Simulation summary

| Compound | Space group | Functional | Remark | ΔE_mix vs. Cmcm ScPt2Si and Cmcm ScPt2Ge [meV/atom] |
|---|---|---|---|---|
| Ge1 Pt4 Sc2 Si1 | #38 | rSCAN | doubtful: it includes the strain energy of another functional's geometry | 3.336 |